First-principles data

O segregated to the Σ75 (3 -4 0)/(2 -11 10) asymmetric grain boundary (52.2°) in fcc Cu, most stable arrangement found, 4.17 solute atoms per nm² by PBEsol (remark: not checked against measurements; the solute changed the boundary's structure) => segregation energy from its most stable site in bulk Cu (negative if bound) (mean per solute atom) -1.32 eV